Computed values

* one Co adatom at the triangular-microfaceted B step of the Au(111) surface: transition-state theory on RPBE with r2SCAN+rVV10's prefactor (remark: the same calculation in r2SCAN+rVV10 missed its lab check on barriers) rate per path of descending the step by a hop (25 °C) 420000 s⁻¹, rate per path of descending the step by a hop (100 °C) 1e+07 s⁻¹, rate per path of descending the step by a hop (250 °C) 3.8e+08 s⁻¹, rate per path of descending the step by a hop (400 °C) 2.8e+09 s⁻¹